Simulation summary

## triclinic MgMn8Si10O30 (P1, #1)
DFT-r2SCAN results
density: 3.62 g/cc
energy relative to the most stable decomposition products: 48 meV atom⁻¹
cohesive energy (E_coh): 5.89 eV atom⁻¹

## monoclinic BaBi2W2Mo2O16 (C2/c, #15), ISPIN = 1
r2SCAN+rVV10 results
bulk modulus B: 50 GPa

## tetragonal Ca2Ga7Ge (P4mm, #99)
DFT-r2SCAN results
net spin moment: 0.0 Bohr magnetons per atom

## Cs3Co2F9 (C2/c)
DFT-HSE06 results
enthalpy of formation: -2.6 eV atom⁻¹